Calculated properties

Mg2Ge3O8 (C2/m) by Boltzmann equation in r2SCAN => relative coherence contribution to the lattice thermal conductivity at room temperature (BTE, r2SCAN) 3.00 %, lattice thermal conductivity anisotropy ratio κ_max/κ_min at room temperature (BTE, r2SCAN) 1.73, 300 K lattice thermal conductivity (LTC) in the lowest-κ direction from r2SCAN Boltzmann transport calculations 14.25 W m⁻¹ K⁻¹, mean relative phonon linewidth at room temperature (BTE, r2SCAN) 1.40 %, directionally averaged lattice contribution to the thermal conductivity at room temperature (DFT, r2SCAN) 19.14 W m⁻¹ K⁻¹
Ti2AlN (P63/mmc) by r2SCAN+DMFT at 600 K with no U on the anions => optical spectral weight ratio SW_DMFT/SW_band (0.5 eV cutoff) 97 %, visible light transmittance of a 10 nm film (DMFT) 23.5 %, fraction of incident solar energy absorbed by the flat metal surface in DMFT 47 %, optical absorption coefficient α at λ = 633 nm (DMFT) 50.8 per μm, reflectivity at 633 nm (DMFT) 48 %, Eg from paramagnetic DMFT optics 0.0 eV; vs experiment: band gap = 0 eV (MAX phase, a metal, no gap)
ordered CdTe0.2S0.8 (I-4) by HSE06 => computed E_gap 1.91 eV; vs experiment: CdTe0.2S0.8 (alloy): optical gap = 2.0 eV (film, direct allowed transition, Tauc plot)
LiZr2S4 (Fd-3m) by r2SCAN+rVV10 => atomic volume 21.0 Å³/atom
Ba2Mn(OH)6 (P2_1/c) by r2SCAN+U => heat of formation -1.84 eV/atom
CuAlTe2 (I-42d), temperature: 900, bands: hse06, doping: 19 by Boltzmann transport with scattering in proportion to the density of states (r2SCAN's bands fitted to HSE06's, with spin-orbit coupling) => S (ne = 10¹⁹ cm⁻³, T = 900 K, τ⁻¹ ∝ DOS) -304 uV/K, thermoelectric power for 10¹⁹ holes/cm³ at 900 K in the DOS scattering model 345 uV/K
BaV8O16 (P-1) by Meep, on r2SCAN+U with the gap of HSE06 => WGP extinction ratio at 365 nm 1.7 dB, wire grid polarizer transmission (365 nm) 91 %
Zn4SeS3 (Pmn21) by HSEsol => heat of formation -0.94 eV/atom
Sc2V3O8 (C2) by HSE06, on the structure from r2SCAN, of the electrons alone, at long wavelengths => n 2.295, Δn 0.764
InAlO3 (P63/mmc) by a calculation of effective masses (r2SCAN on HSE06's structure, without spin-orbit coupling) => energy of the lowest opposite-spin conduction state above the conduction band minimum 0.00 eV, energy separation to the next conduction band at the CBM 1.77 eV, minimum energy spacing between the highest and second-highest valence bands near the band edge 0.12 eV, effective hole mass mh* along the direction of smallest mass 1.19 m_e, hole effective mass in the heaviest direction 3.06 m_e, magnitude of the exchange splitting of the valence band edge 0.00 eV
Sc8C2N3 (C2/m), (001)-oriented surface by r²SCAN => surface energy per unit area 1.79 J/m²
Ba3Sr4O7 (Immm) by Slack's formula on r2SCAN's elastic constants => lattice thermal conductivity estimated with the Slack equation at room temperature 5.73 W m⁻¹ K⁻¹
CsAg(SeO4)2 (C2/m) by r²SCAN => phonon thermal conductivity κph in the direction where it is highest, from the Boltzmann equation with r2SCAN at room temperature 2.43 W m⁻¹ K⁻¹
Y2ZrO5 (C2/c) by r²SCAN => crystal density 5.30 g/cm3, formation energy with respect to competing phases 85 meV/atom, cohesive energy 7.28 eV/atom
Zn3CoFe8O16 (P-4m2) by r2SCAN+U => computed EP at the smallest direct gap 0.00 eV, computed blueshift of the optical absorption onset from the electronic band gap 1.00 eV, optical birefringence at 589 nm 0.029, index of refraction at 589 nm 2.50
ThWB4 (Cmmm) by r²SCAN => magnetic moment 0.00 μB per atom